First-principles data

the reaction MoOCl4* → MoCl4* + O* on Mo(111) by r2SCAN+rVV10//rev-vdW-DF2 (remark: the same calculation in rev-vdW-DF2 missed its lab check; it probably has a faster way to split; only an estimate, as no saddle converged; a reactant or product has no intact minimum) => transition-state level on the energy profile, with the gas-phase reactant as zero -6.86 eV
gaseous Ru(C2H4)(CO), name: carbonyl(ethylene)ruthenium by binary-encounter-Bethe (BEB) theory on Hartree-Fock orbitals with an ωB97M-V threshold (remark: not checked against measurements; Hartree-Fock's electronic state may differ from DFT's; a ground state's spin is unsure) => σ_max (total electron-impact ionization) 14.9 Å², electron ionization (EI) cross-section peak energy 76 eV
ionizing electron collision that splits a free NbCl molecule to give Cl + Nb⁺ + 2e by B2GP-PLYP-D3(BJ)//ωB97X-D3(BJ) (remark: not checked against measurements; an atom's spin-orbit lowering may be too small) => thermodynamic energy threshold E_thr at 0 K 11.24 eV
zircon-type HfSiO4, Zr_Hf defect by DD-RSH-CAM (remark: less sure for a partly filled d or f shell) => E(0/1−) - E_VBM 7.47 eV, E_CBM - E(0/1−) 1.39 eV
slab of Si(110) whose top-layer atoms are each capped with one H, etch step (*Si)(*SiH)2SiF + HF(g) + HF(g) → (*SiH)2SiF2 + *SiH + HF(g) (HF breaking the Si-Si back bond, with a second HF as the proton's relay), computational cell spanning 1.25 nm² in the surface plane by transition-state theory on HSE06-D3(BJ)//r2SCAN+rVV10 with a ωB97M-V cluster correction (remark: r2SCAN+rVV10 missed its lab check on barriers) => base-10 logarithm of the first-order rate constant in s⁻¹ for reaction of the adsorbed reactant at 25 °C -19.3, base-10 logarithm of the first-order rate constant in s⁻¹ for reaction of the adsorbed reactant at 250 °C -5.6, base-10 logarithm of the first-order rate constant in s⁻¹ for reaction of the adsorbed reactant at 600 °C 1.8
Fe-doped m-HfO2 (P21/c), 18.8 cat% Fe, with 4.69% compensating O vacancies, zero stress, one Hf26Fe6O61 special quasirandom structure (SQS) by r2SCAN+rVV10 => Q_Bader(Fe), mean 1.86 e, Q_Bader(Hf), mean 2.71 e, Q_Bader(O), mean -1.34 e
4H-SiC, nearest-neighbor P_C–O_i pair, 4H polytype, charge -1, on the C site with 4 Si at 1.89 Å, atom: O with 3 Si at 1.65 to 1.73 Å, part of the defect by HSE06 ΔSCF on r2SCAN geometries (remark: such values missed their lab check) => O 1s binding energy minus that of oxygen substituting for carbon in charge state +2 -4.77 eV
SiH2 + Cl⁺ + 2e⁻ channel in the electron ionization of gas-phase SiH2Cl by r2SCAN-D4//ωB97X-D3(BJ) (remark: not checked against measurements) => thermodynamic energy threshold E_thr at 0 K 17.07 eV
interstitial N in a stack of amorphous HfO2 between Pt(111) electrodes, 0.9 Å from the electrode's outer plane at interface 1, 9.9×10¹³ per cm² by LAK (remark: one site in one model; run without spin) => electron transfer to the electrode from the defect (QTAIM/Bader), number of electrons -0.96, Bader effective charge of the N atom (negative = electrons gained) -0.98 e
Hf0.5Zr0.5O2:Nd (Pca2₁, 12.5% cation-site substitution, 3.12% of O sites vacant for charge balance), zero stress, one Hf14Zr14Nd4O62 special quasirandom structure (SQS) by HSE => average clamped static dielectric constant 24.6, static dielectric tensor component ε_11 at fixed strain, with 1 along the long axis a 20.8, ε_b at fixed strain (static) 24.9, ε_33^S (static, polar axis c) 28.0
monoclinic HfO2(010) slab contacted on both sides by TiN(001), O atom (bonded to 1 Ti at 2.25 Å and 4 Hf at 2.27 to 2.50 Å; 2.2 Å into the monoclinic HfO2(010) from the electrode's outer plane) in a stack by PBEsol ΔSCF on r2SCAN geometries (remark: atoms' shifts narrowly missed their lab check; one small model of the interface; the stack has a lower, rebuilt form; the shift's zero is unsure by a few tenths of an eV) => oxygen 1s binding energy minus its average over the monoclinic HfO2(010) region 3 to 5.5 Å away from the metal 0.15 eV, ΔE_init(O 1s) relative to the mean binding energy 3–5.5 Å from the metal in monoclinic HfO2(010) 0.52 eV, ΔBE_final-state(O 1s) (reference: mean line in m-HfO2(010), 3–5.5 Å from the metal) -0.37 eV
NbPS (space group #71), r²SCAN geometry, a < b < c setting by HSE06 + Boltzmann transport with a constant relaxation time (remark: the same calculation in r2SCAN missed its lab check on Hall coefficients for a constant mean free path; so anisotropic that a polycrystal's value can lie far from the mean) => ordinary Hall coefficient for B ∥ a and ω_cτ ≪ 1 at 295 K (R_H < 0 for electrons) 1.21 ×10⁻¹⁰ m³/C, ordinary R_H (B ∥ b, B → 0, 295 K) -10.7 ×10⁻¹⁰ m³/C, ordinary Hall resistivity per unit field ρ_H/B at 295 K for weak B along c (negative for electron-like conduction) -4.04 ×10⁻¹⁰ m³/C, direction-averaged initial slope dρ_H/dB of the ordinary Hall resistivity at 295 K (negative if electron-like) -4.50 ×10⁻¹⁰ m³/C
gaseous TiCpF⁻, quartet, anion of: (cyclopentadienyl)fluorotitanium by ωB97X-D3(BJ) (remark: a ground state's spin is unsure) => zero-point vibrational energy 2.287 eV
RuAl (space group Pm-3m), randomly placed S atoms on Al sites, 11.8 per 100 lattice sites, or 24% of the Al sites by LDA on PBEsol geometries => Fermi-level DOS per atom 0.35 states/(eV atom)
aqueous equilibrium [CeCl(H2O)7]²⁺ + Cl⁻ ⇌ [CeCl2(H2O)7]⁺ by PBE0-D3(BJ)/SMD//B3LYP-D4 with no outer waters (remark: the same calculation in ωB97M-V/SMD missed its lab check; the method's mean absolute error on like measurements is 8.8 log units) => log10 of the association constant at 25 °C 4.0
the reaction SiClF3* → SiClF2* + F* on Co/Si-terminated CoSi(100) by rev-vdW-DF2 (remark: this method missed its lab check; only an estimate, as no saddle converged) => barrier height from the adsorbed reactant to the transition state 0.60 eV, transition-state level on the energy profile, with the gas-phase reactant as zero 0.19 eV
two-atom system of uncharged C and Cu in free space, lowest-energy state found, with respect to the isolated atoms by scalar-relativistic ωB97M-V (remark: not checked against measurements) => energy relative to the separated atoms at R = 0.125 Å 8462.9 eV, energy relative to the separated atoms at R = 0.15 Å 6129.2 eV, energy relative to the separated atoms at R = 0.2 Å 3475.9 eV, energy relative to the separated atoms at R = 0.25 Å 2138.7 eV, energy relative to the separated atoms at R = 0.3 Å 1410.4 eV, energy relative to the separated atoms at R = 0.35 Å 981.7 eV
reaction Al(CH3CH(CH2)CH3)(dmap)* → Al(CH3CH(CH2)CH3)* + dmap* on Al-terminated θ-CuAl2(001), dmap: 1-dimethylamino-2-propoxide by harmonic transition-state theory on r2SCAN+rVV10//rev-vdW-DF2 (remark: the same calculation in rev-vdW-DF2 missed its lab check on barriers; DFT didn't follow the whole path) => log10 k_fwd (s⁻¹) at 200 °C 0.2, log10 k_fwd (s⁻¹) at 300 °C 2.5, log10 k_fwd (s⁻¹) at 400 °C 4.1, base-10 logarithm of the per-site reverse rate constant in s⁻¹ at 300 °C and unit coverages 2.0
AlMe3 adsorbed on hydroxylated bixbyite Y2O3(111), with 3.1 bridging OH per nm², adsorbed without dissociation, 0.52/nm² by r2SCAN+rVV10 (remark: not checked against measurements; counts from the monomer, though the vapour can be largely dimers) => E_ad (negative values indicate attraction to the surface) -2.79 eV
the gas-phase ion-pair formation e⁻ + GaOF → GaO⁺ + F⁻ + e⁻ by CCSD(T)//ωB97X-D3(BJ) (remark: not checked against measurements) => thermodynamic energy threshold E_thr at 0 K 11.45 eV
reaction of CuI* with B* forming Cu* and BI* on Cu(111) by harmonic transition-state theory on optB88-vdW//rev-vdW-DF2 (remark: the same calculation in rev-vdW-DF2 missed its lab check on barriers; the saddle is only one stage's, and another may be higher; a lower minimum lies just before the saddle; DFT didn't follow the whole path) => log10 k_fwd (s⁻¹ per site, unit coverages) at 200 °C 13.0, log10 k_fwd (s⁻¹ per site, unit coverages) at 300 °C 13.1, log10 k_fwd (s⁻¹ per site, unit coverages) at 400 °C 13.1
a-In–Ga–Zn–O with cation ratio In:Ga:Zn = 1:3:6, O vacancy (charge +1; the missing O was bonded to 2 Ga and 1 Zn; nearest metals Ga at 1.5 Å, Ga at 1.6 Å, Zn at 3.0 Å, Zn at 3.1 Å and Zn at 3.5 Å) by r²SCAN (remark: not checked against measurements; a learned potential made the glass; this form is never the stable one in HSE06) => rms width of the whole ESR spectrum from In, Ga and H hyperfine coupling 66.6 mT, RMS field spread σ_B of the whole In, Ga and H EPR hyperfine pattern about its center of gravity (largest single-nucleus contribution excluded) 30.8 mT, spin participation number divided by the number of atoms in the cell (N ≈ 150) 0.056
amorphous SiO2 surface model (OH coverage = 4.1 nm⁻²), band of the antisymmetric C-H stretch of CH3 bonded to N (the lower in wavenumber of 2 such; 3 modes per cell) at the reacting site before the step O-H* + O-Hf(NEtMe)3* → (O)2Hf(NEtMe)2* + HNEtMe (earlier: Hf(NEtMe)4 binds at O-H and loses NEtMe as HNEtMe), cell covering 1.5 square nanometres by r2SCAN+rVV10 (remark: one small patch, and a learned potential made the glass) => average length of the bonds undergoing the stretching vibration 1.100 Å, Cartesian interatomic force constant along the bond 27.9 eV/Å²
ordered Hf0.5Zr0.5O2 (space group #65), Y_Zr defect by DD-RSH-CAM (remark: a lower state may be missing; the carriers may be the host's own; a charge may not be stable; a further charge may be stable; this method missed its lab check) => maximum stable charge state 1 e
SiH4 adsorbed on bare amorphous Al2O3, coverage 0.90 per nm², reacted: split into SiH3 (on O) and H (on Al), 1 Si-H bond opened by rev-vdW-DF2//r2SCAN+rVV10 (remark: not checked against measurements; one small patch, and a learned potential made the glass; other products may be lower) => reactive adsorption energy from the gas (negative if exothermic) -1.32 eV
rutile TiO2–GeO2 with (100) superlattice ordering, alternating 1 and 3 cation planes, zero stress, space group P2/m, ideal rutile axes by PBEsol on r2SCAN+rVV10 geometries (remark: this method missed its lab check) => high-frequency dielectric constant along a 4.89, clamped-ion permittivity along the b axis 4.88, high-frequency dielectric constant along c 5.69
InGaZnO4 in a low-density amorphous state at 5.53 g/cm³, O atom (bonded to 1 In and 2 Ga; 3.68 Å from the defect) at interstitial H (charge -1; as a hydroxyl; nearest metals Zn at 2.5 Å, Ga at 2.6 Å, In at 2.7 Å, Zn at 2.8 Å and Ga at 3.0 Å) by r²SCAN (remark: such values missed their lab check; a learned potential made the glass; the structure isn't a minimum in HSE06; metals trap two of the electrons, and in HSE06 such forms are almost never as stable as charge +1; includes a lasting rearrangement of the glass) => ¹⁷O QCC (C_Q) 5.08 MHz, asymmetry η_Q of the quadrupole coupling tensor 0.54
amorphous In-Zn oxide (In:Zn = 1:1), Zn atom (neighbours O at 1.95, 1.96, 2.05 and 2.18 Å; H at 1.83 Å; nearest metal Zn at 2.76 Å; 1.83 Å from the defect) at an O vacancy holding one H (charge -1; as H on metal; the missing O was bonded to 3 In and 1 Zn; nearest metals In at 1.7 Å, In at 2.3 Å, In at 2.5 Å, In at 2.5 Å and Zn at 3.5 Å) by r²SCAN (remark: not checked against measurements; a learned potential made the glass; it may ionize in a larger cell; metals trap two of the electrons, and in HSE06 such forms are almost never as stable as charge +1; without the cell's charged background, about 0.2 eV higher per unit of positive charge; with the core hole its sign may differ) => ΔE_B(Zn 1s, initial state) with respect to the pristine-film Zn average 0.15 eV, Zn 1s BE shift (initial state only, same atom, defective minus pristine) 0.21 eV
Si atom at the [1-210]-axis symmetric tilt grain boundary on the (10-11) plane of hcp Ru, areal solute density 1/0.66 nm⁻² by GGA-PBEsol (remark: the same calculation in r2SCAN missed its lab check) => segregation energy at the preferred site with respect to the substitutional position in bulk Ru (negative = exothermic) -0.84 eV
reaction Ti(cyclo[CCHCHCHCH])(N(CH3)2)3* → Ti(N(CH3)2)3* + cyclo[CCHCHCHCH]* on Si-terminated TiSi(210) (axes b < c < a) by rev-vdW-DF2 (remark: this method missed its lab check) => barrier height from the adsorbed reactant to the transition state 0.95 eV
the aqueous cleavage of the Ge-O bond of GeH3-OH by HCl, 3 further explicit waters, etchant at 1 mol/L, its parts already together, associative path by ωB97M-V/C-PCM//B3LYP-D4 (remark: this method missed its lab check; the change with temperature is unreliable) => per-bond log10 TST rate (rate in s⁻¹) for 1 M preassociated etchant at T = 80 °C 8.3
antiparallel HfS2 homobilayer with the stacking sequence AbC AcB, layers pressed together at 4 GPa, registry given from bottom to top, anions as capital letters by r2SCAN+rVV10 (remark: not checked against measurements) => theoretical band gap 1.56 eV